Calculations on Ca2PuF7 [Immm] with r2SCAN meta-GGA yield an enthalpy of formation of -4.13 eV per atom.
Calculations on TlCl2 [I4_1/a] with r2SCAN meta-GGA yield an enthalpy of formation of -1.01 eV per atom.